{"formula": "LuSbO4", "sg": "C2/c", "xc": "GGA-PBEsol", "Debye temperature from elastic constants [K]": 452.8}
{"formula": "AlInSc3N5", "sg": "R3m", "xc": "GGA-PBEsol", "Debye temperature from elastic constants [K]": 741.6}
{"formula": "Cu2Ti3AgPt4", "sg": "Pmmm", "xc": "MACE-MPA-0 (machine-learned potential)", "Debye temperature from elastic constants [K]": 263.5}
{"formula": "Nb2Ba2O7", "sg": "C2/m", "xc": "BEEF-vdW", "Debye temperature from elastic constants [K]": 242.6}
{"formula": "Al4P3As", "sg": "Amm2", "xc": "PET-MAD-S 1.6 (machine-learned potential)", "Debye temperature from elastic constants [K]": 489.1}
{"formula": "GaBP2", "sg": "Pmc2_1", "xc": "GGA-PBEsol", "Debye temperature from elastic constants [K]": 622.3}
{"formula": "Na2RbCsS2", "sg": "P4mm", "xc": "GGA-PBEsol", "Debye temperature from elastic constants [K]": 208.2}
{"formula": "zirconium germanate (ZrGeO4)", "sg": "I4_1/amd", "xc": "GGA-PBEsol", "Debye temperature from elastic constants [K]": 581.4}